Calculated properties

* BaSr2Ti3O9 (space group P-3m1, no. 164), vanadium atom occupying a titanium lattice site (site 1 of 2), 1/9 substitution: r2SCAN meta-GGA substitution energy E_sub 2.4 eV
* ZnAl (space group R-3m, no. 166), silicon atom occupying an aluminum lattice site (Si(Al)), 1/16 substitution: DFT (PBE) substitution energy E_sub 0.6 eV
* Mg2CdZnS4 (space group I-42m, no. 121), antimony atom occupying a zinc lattice site (Sb(Zn)), (001)-oriented, in-plane biaxial strain of +1.2%, 1 of 4 sites doped: DFT (PBE) substitution energy E_sub 3.4 eV
* GeSi3C3Sn (space group P3m1, no. 156), aluminum atom occupying a silicon lattice site (Al(Si)) (next to 3 C), 1/12 substitution: PET-OMAD-S (machine-learned potential) substitution energy E_sub -0.8 eV
* SnGe2SeTe2 (space group P3m1, no. 156), antimony atom occupying a tellurium lattice site (Sb(Te)) (3-fold site), 1/8 substitution: DFT (PBEsol) (remark: doubtful: it includes the strain energy of another functional's geometry) substitution energy E_sub 0.6 eV
* SnGeSi (space group P3m1, no. 156), thallium atom occupying a tin lattice site (Tl(Sn)) (next to 4 Ge), 1/8 substitution: PET-OMAD-S (machine-learned potential) substitution energy E_sub 0.8 eV
* NbWMo (space group P3m1), Zr substituting for Nb, 1 in 9: PET-OMAD-S (machine-learned potential) substitution energy E_sub 0.4 eV
* TaPtS3Se (space group P3m1, no. 156), arsenic atom occupying a sulfur lattice site (As(S)) (site 2 of 3), 1/12 substitution: PET-MAD-S 1.6 (machine-learned potential) (remark: doubtful: it includes the strain energy of another functional's geometry) substitution energy E_sub 0.8 eV
* Ti2AlC MAX phase (space group P63/mmc), Ta substituting for Ti, 1 in 16: LAK (remark: doubtful: it includes the strain energy of another functional's geometry) substitution energy E_sub 0.1 eV
* B3P2As (space group Imm2, no. 44), sulfur atom occupying an arsenic lattice site (S(As)), 1/5 substitution: DFT (PBEsol) (remark: doubtful) substitution energy E_sub 0.8 eV
* NbVO5 (space group Cm, no. 8), tantalum atom occupying a niobium lattice site (Ta(Nb)), 1/4 substitution: DFT (PBE) (remark: doubtful: it includes the strain energy of another functional's geometry) substitution energy E_sub -0.3 eV
* titanium monosilicide (TiSi) (space group Cmmm, no. 65), zirconium atom occupying a titanium lattice site (Zr(Ti)), 1/16 substitution: DFT (PBEsol) substitution energy E_sub 0.2 eV
* GeFe2O4 (space group I41/amd), Al substituting for Ge, 1 in 4: DFT (PBEsol) substitution energy E_sub -3.6 eV
* InAl2P3 (space group P3m1, no. 156), lead atom occupying an indium lattice site (Pb(In)), biaxial ε_∥ = -2.4% in (0001) ({111} in cubic indices), 1/4 substitution: DFT (PBEsol) substitution energy E_sub 1.6 eV
* ordered CsCl0.5Br0.5 (space group R-3m, no. 166), sulfur atom occupying a bromine lattice site (S(Br)), 1/7 substitution: MACE-MPA-0 (machine-learned potential) substitution energy E_sub 2.5 eV
* Mg3NH3 (space group Pm-3m, no. 221), lithium atom occupying a magnesium lattice site (Li(Mg)), 1/12 substitution: SevenNet-l3i5 (machine-learned potential) substitution energy E_sub 0.4 eV